DFT results

* Zr-Nb-Fe compound ZrNb$_2$Fe$_9$ (space group R$\bar{3}$m), (0001) face: DFT (r2SCAN) E$_{surf}$ 2.42 J m-2
* Ca-Pt-Cu compound CaPtCu (space group Imma), (013) face: DFT (PBEsol) E$_{surf}$ 1.29 J m-2
* Ba-Pd-Ag compound BaPd$_3$Ag$_2$ (space group P6/mmm), (21$\bar{3}$2) face: DFT (r2SCAN) E$_{surf}$ 1.10 J m-2
* (10$\bar{1}$2)-oriented 2H delafossite CuCoO$_2$ surface, no spin: DFT (PBEsol) E$_{surf}$ 1.40 J m-2
* trirubidium arsenide (Rb$_3$As) (space group P6$_3$/mmc), (0001) face: r²SCAN+rVV10 E$_{surf}$ 0.25 J m-2
* TiZn8Ge3Si4P16 (space group I-4), (101) surface: DFT (r2SCAN) (remark: may be polar) E$_{surf}$ 1.04 J m-2
* lithium niobium oxide (Li$_2$Nb$_4$O$_{11}$) (space group C2/c), (201) face: DFT (r2SCAN) E$_{surf}$ 0.92 J m-2
* Pt-Ag compound Pt$_4$Ag (space group I4/m), (121) face: DFT (r2SCAN) E$_{surf}$ 1.51 J m-2
* (001)-oriented Ni$_4$ScSb$_3$O$_{12}$ surface (space group P1): r²SCAN+U+rVV10 (remark: may be polar) E$_{surf}$ 1.33 J m-2
* zirconium niobium carbide (Zr$_6$Nb$_6$C$_{11}$) (space group C2/m), (22$\bar{1}$) face: DFT (r2SCAN) E$_{surf}$ 2.16 J m-2
* (100)-oriented PtSbTe surface (space group P2$_1$3): r²SCAN+rVV10 E$_{surf}$ 0.60 J m-2
* calcium cadmium oxide (Ca$_4$CdO$_5$) (space group I4/m), (310) face: DFT (r2SCAN) E$_{surf}$ 0.78 J m-2
* C3A (Ca$_3$Al$_2$O$_6$) (space group P1), (001) face: DFT (r2SCAN) E$_{surf}$ 0.78 J m-2
* zirconium titanium germanide (Zr$_2$Ti$_3$Ge$_4$) (space group Pnma), (121) face: DFT (r2SCAN) E$_{surf}$ 1.91 J m-2
* Ba3Nb4O12 (space group Im-3m), (310) surface: DFT (r2SCAN) E$_{surf}$ 1.23 J m-2
* (041)-oriented Zn$_{16}$Se$_{15}$S surface (space group Cm): DFT (r2SCAN) E$_{surf}$ 0.39 J m-2